Simulation summary

When the [In(CH₅N)(H₂O)₅]3+ cation in aqueous media (octahedral, singlet, ligand bound by 1 amine N; ligand, in any protonation state: methylamine) is calculated with ωB97M-V/SMD//B3LYP-D4 with no outer waters, the Wiberg bond order from In to the ligand's amine N is 0.43, the lowest Wiberg bond order from In to water is 0.31 and the highest Wiberg bond order from In to water is 0.32.